According to RPBE ΔSCF on r2SCAN+rVV10 geometries, a surface Ti atom (bonded to 5 N, and to F of the adsorbate; 0.1 Å above the adsorbate-free surface's top heavy atom; one of 2 alike) beside reacted F2 (split into 2 × F (on Ti)) on clean TiN(100) (at a coverage of 0.86/nm²) (remark: its lab check passed, but had no case like this; its calibration, in a metal, may not carry over; other products may be lower) has a Ti 2p3/2 binding energy (referenced to the Fermi level, calibrated to one measured line) of 455.55 eV.